α-cristobalite SiO2(101) with 4.9 single silanols per nm², band of the bend of OH bonded to Si (mixed with the Si-O stretch of OH bonded to Si; motion of the slab's own bonds; the lower in wavenumber of 2 such; one mode per cell) at the reacting site after the step Y-O-H* + HfCl4 → Y-O-HfCl3* + HCl (earlier: YCp3 binds at O-H and loses Cp as CpH, then H2O replaces the grafted group's Cp with OH, releasing CpH (twice)), 1.6 nm² cell
functional: DFT-PBEsol
remark: not checked against measurements; another conformer than in r2SCAN+rVV10; one OH had gained or lost an atom beforehand, which the equation doesn't show; the product may have lower forms; less sure, as it couples to atoms that were held; rough, from few k-points
absolute IR intensity A per cell (E ∥ surface, both directions summed): 110 km/mol